Computed values

Q: What does r2SCAN+rVV10//PBE0-D3(BJ) give for the gas-phase reaction CH3CH(CH3)NCHCHNH → CH3CHCH3 + NHCHCHN (remark: not checked against measurements)?
A: The molar enthalpy of reaction at 298 K is 290.5 kJ mol⁻¹.

Q: What does r2SCAN-D4//ωB97X-D3(BJ) give for the insertion channel of the gas-phase SiF2 + PtCl2(CO)2 reaction leading to Pt(SiClF2)Cl(CO)2 (remark: the same calculation in ωB97M-V missed its lab check on transition metals' reaction enthalpies)?
A: The enthalpy change from reactants to products at 298 K is -274.4 kJ mol⁻¹.

Q: What does ωB97M-V//PBE0-D3(BJ) in PySCF give for the gas-phase reaction Zr(iBu)Cl3 → ZrHCl3 + Me2C=CH2 (remark: not checked against measurements)?
A: The reaction enthalpy change, ΔH_rxn (298 K) is 124.3 kJ mol⁻¹.

Task: estimate the CCSD(T)//ωB97X-D3(BJ) result for the gas-phase proton-transfer reaction GaF3 + N2H4 → Ga(NH2NH)F2 + HF.
Answer: enthalpy change from reactants to products at 298 K 25.8 kJ mol⁻¹

Task: estimate the ωB97M-V//ωB97X-D3(BJ) result for the gas-phase insertion SiHCl3 + SiF2 → SiHF2SiCl3.
Answer: enthalpy change from reactants to products at 298 K -98.6 kJ mol⁻¹, ΔG of reaction at 100 °C and 1 bar -39.7 kJ mol⁻¹, ΔG of reaction at 200 °C and 1 bar -23.1 kJ mol⁻¹, ΔG of reaction at 300 °C and 1 bar -6.5 kJ mol⁻¹ and ΔG of reaction at 400 °C and 1 bar 10.1 kJ mol⁻¹

Task: estimate the ωB97M(2)//PBE0-D3(BJ) result for the gas-phase reaction Al(OEt)3 → Al(OH)(OEt)2 + C2H4 (remark: not checked against measurements).
Answer: reaction enthalpy change, ΔH_rxn (298 K) 51.5 kJ mol⁻¹

Task: estimate the ωB97M-V//PBE0-D3(BJ) result for the gas-phase reaction Ti(NEt2)4 + HF → TiF(NEt2)3 + HNEt2 (remark: not checked against measurements).
Answer: reaction enthalpy change, ΔH_rxn (298 K) -125.8 kJ mol⁻¹, reaction Gibbs free energy at 298 K and 1 bar -138 kJ mol⁻¹, reaction Gibbs free energy at 500 K and 1 bar -147 kJ mol⁻¹ and reaction Gibbs free energy at 700 K and 1 bar -155 kJ mol⁻¹

Q: What does CCSD(T)//PBE0-D3(BJ) give for the gas-phase reaction WF4 + SiH4 → WHF3 + SiH3F (remark: not checked against measurements)?
A: The reaction enthalpy change, ΔH_rxn (298 K) is 5.1 kJ mol⁻¹.

Task: estimate the PBE0-D3(BJ)//ωB97X-D3(BJ) result for the gas-phase reaction HfI4 + SiCl(OSiH3)3 → HfClI3 + SiI(OSiH3)3 (second reactant: a molecular model of a chloride; surface modeled: silica) (remark: not checked against measurements).
Answer: enthalpy change from reactants to products at 298 K 5.1 kJ mol⁻¹

Task: estimate the PBE0-D3(BJ)//ωB97X-D3(BJ) result for the gas-phase reaction MoH2Cp2 + Si(NH2)4 → MoH2(NHSi(NH2)3)Cp + CpH (second reactant: a molecular model of an amino group; surface modeled: silicon nitride) (remark: not checked against measurements; the new group bends back onto the metal, which a surface may not allow).
Answer: enthalpy change from reactants to products at 298 K 149.2 kJ mol⁻¹

Task: estimate the PBE0-D3(BJ) result for the gas-phase reaction Ru(cymene)(chd) → Ru(chd) + cymene (chd: 1,3-cyclohexadiene, cymene: p-cymene) (remark: not checked against measurements).
Answer: molar enthalpy of reaction at 298 K 311.7 kJ mol⁻¹ and reaction entropy ΔS at T = 298 K and p = 1 bar 216 J/(mol K)

Q: What does PW6B95-D3(BJ)//ωB97X-D3(BJ) give for the gas-phase protolysis WH2Cp2 + HCl → WH2CpCl + CpH (remark: the same calculation in ωB97M-V missed its lab check on transition metals' reaction enthalpies)?
A: The enthalpy change from reactants to products at 298 K is 124.8 kJ mol⁻¹.

Task: estimate the PBE0-D3(BJ) result for the gas-phase reaction Zn(OtBu)2 + H2S → Zn(OtBu)(SH) + tBuOH (remark: not checked against measurements).
Answer: reaction enthalpy change, ΔH_rxn (298 K) -60.7 kJ mol⁻¹ and reaction entropy ΔSr (298 K, 1 bar) 33 J/(mol K)

Q: What does CCSD(T)//PBE0-D3(BJ) give for the gas-phase reaction Ru(CH3)Cp(CO)2 → Ru(CH3)(CO)2 + Cp (remark: not checked against measurements)?
A: The molar enthalpy of reaction at 298 K is 445.4 kJ mol⁻¹.

Q: What does CCSD(T)//PBE0-D3(BJ) give for the gas-phase reaction Al(N(CH3)2)I2 → AlI2 + N(CH3)2 (remark: not checked against measurements)?
A: The molar enthalpy of reaction at 298 K is 383.1 kJ mol⁻¹.

Q: What does CCSD(T)//PBE0-D3(BJ) give for the gas-phase reaction CH3CH(CH3)CH(CH3)CH3 → 2 CH3CHCH3 (remark: not checked against measurements)?
A: The molar enthalpy of reaction at 298 K is 352.4 kJ mol⁻¹.

Q: What does ωB97M-V//ωB97X-D3(BJ) give for the metathesis reaction WCl6 + AlH(CH3)2 → WHCl5 + Al(CH3)2Cl in the gas phase (remark: not checked against measurements)?
A: The enthalpy change from reactants to products at 298 K is -105.3 kJ mol⁻¹, the ΔG of reaction at 100 °C and 1 bar is -117.7 kJ mol⁻¹, the ΔG of reaction at 200 °C and 1 bar is -121.0 kJ mol⁻¹, the ΔG of reaction at 300 °C and 1 bar is -124.3 kJ mol⁻¹ and the ΔG of reaction at 400 °C and 1 bar is -127.5 kJ mol⁻¹.

Task: estimate the r2SCAN-D4//ωB97X-D3(BJ) (ωB97X-V for some structures) result for the gas-phase ligand exchange Ru(Me-amd)2(CO)2 + AlH3 → RuH(Me-amd)(CO)2 + AlH2(Me-amd) (Me-amd: N,N'-dimethylacetamidinate) (remark: not checked against measurements).
Answer: enthalpy change from reactants to products at 298 K -137.4 kJ mol⁻¹

Q: What does ωB97M(2)//PBE0-D3(BJ) give for the gas-phase reaction ZrCp2Me2 + HF → ZrCpMe2F + CpH (remark: not checked against measurements)?
A: The reaction enthalpy change, ΔH_rxn (298 K) is 0.8 kJ mol⁻¹.

Task: estimate the ωB97M-V//ωB97X-D3(BJ) result for the gas-phase proton-transfer reaction TaBr5 + HCOOH → Ta(HCOO)Br4 + HBr (remark: this method missed its lab check on transition metals' reaction enthalpies).
Answer: enthalpy change from reactants to products at 298 K -28.0 kJ mol⁻¹, ΔG of reaction at 100 °C and 1 bar -18.7 kJ mol⁻¹, ΔG of reaction at 200 °C and 1 bar -16.5 kJ mol⁻¹, ΔG of reaction at 300 °C and 1 bar -14.4 kJ mol⁻¹ and ΔG of reaction at 400 °C and 1 bar -12.5 kJ mol⁻¹

Q: What does CCSD(T)//PBE0-D3(BJ) give for the gas-phase reaction Ni(CH2CHCH2)Cp → Ni(CH2CHCH2) + Cp (remark: not checked against measurements; a large T1 diagnostic)?
A: The molar enthalpy of reaction at 298 K is 445.3 kJ mol⁻¹.

Task: estimate the RPBE//PBE0-D3(BJ) result for the gas-phase reaction NiF2 → NiF + F.
Answer: molar enthalpy of reaction at 298 K 475.4 kJ mol⁻¹

Q: What does PBE0-D3(BJ)//ωB97X-D3(BJ) give for the silylation channel of the gas-phase NbCl5 + Si2H6 reaction leading to Nb(SiH3)Cl4 + SiH3Cl (remark: not checked against measurements)?
A: The enthalpy change from reactants to products at 298 K is 8.0 kJ mol⁻¹.

Q: What does ωB97M-V//ωB97X-D3(BJ) give for the gas-phase protolysis Rh(C2H4)2Cp + CH3OH → Rh(C2H4)2(CH3O) + CpH (remark: this method missed its lab check on transition metals' reaction enthalpies)?
A: The enthalpy change from reactants to products at 298 K is 167.9 kJ mol⁻¹, the ΔG of reaction at 100 °C and 1 bar is 162.9 kJ mol⁻¹, the ΔG of reaction at 200 °C and 1 bar is 161.6 kJ mol⁻¹, the ΔG of reaction at 300 °C and 1 bar is 160.4 kJ mol⁻¹ and the ΔG of reaction at 400 °C and 1 bar is 159.2 kJ mol⁻¹.

Task: estimate the ωB97M-V//PBE0-D3(BJ) result for the gas-phase reaction Ru(C2H5)Cp(CO)2 → RuCp(CO)2 + C2H5 (remark: not checked against measurements).
Answer: molar enthalpy of reaction at 298 K 218.4 kJ mol⁻¹

Task: estimate the CCSD(T)//PBE0-D3(BJ) result for the gas-phase reaction As(NMe2)3 + NH3 → As(NH2)(NMe2)2 + HNMe2 (remark: not checked against measurements).
Answer: reaction enthalpy change, ΔH_rxn (298 K) 12.2 kJ mol⁻¹

Task: estimate the RPBE//PBE0-D3(BJ) result for the gas-phase reaction SiH2I2 → SiH2I + I (remark: not checked against measurements).
Answer: molar enthalpy of reaction at 298 K 261.9 kJ mol⁻¹

Task: estimate the PBE0-D3(BJ)//ωB97X-D3(BJ) result for the gas-phase oxidative addition CoCp(CO) + Si2H6 → Co(SiH3)2Cp(CO) (remark: the same calculation in ωB97M-V missed its lab check on transition metals' reaction enthalpies).
Answer: enthalpy change from reactants to products at 298 K -107.9 kJ mol⁻¹

Task: estimate the PBE0-D3(BJ) result for the gas-phase reaction Mo(OEt)5 → MoH(OEt)4 + MeCHO (remark: not checked against measurements).
Answer: reaction enthalpy change, ΔH_rxn (298 K) 175.5 kJ mol⁻¹ and reaction entropy ΔSr (298 K, 1 bar) 185 J/(mol K)

Task: estimate the r2SCAN-D4//ωB97X-D3(BJ) result for the silylation channel of the gas-phase Pt(CH2CHCH2)2 + Si2H6 reaction leading to Pt(CH2CHCH2)(SiH3) + SiH3CH2CHCH2 (remark: not checked against measurements).
Answer: enthalpy change from reactants to products at 298 K 61.2 kJ mol⁻¹

Task: estimate the ωB97M-V//ωB97X-D3(BJ) result for the gas-phase addition Ta((CH3)3CN)(N(CH3)2)3 + BH3 → TaH(BH2NC(CH3)3)(N(CH3)2)3 (remark: not checked against measurements).
Answer: enthalpy change from reactants to products at 298 K -134.7 kJ mol⁻¹, ΔG of reaction at 100 °C and 1 bar -69.8 kJ mol⁻¹, ΔG of reaction at 200 °C and 1 bar -52.9 kJ mol⁻¹, ΔG of reaction at 300 °C and 1 bar -36.2 kJ mol⁻¹ and ΔG of reaction at 400 °C and 1 bar -19.7 kJ mol⁻¹

Task: estimate the r2SCAN-D4//PBE0-D3(BJ) result for the gas-phase reaction Si(CH3)3(N(CH3)2) → Si(CH3)(N(CH3)2) + C2H6 (remark: not checked against measurements).
Answer: molar enthalpy of reaction at 298 K 212.2 kJ mol⁻¹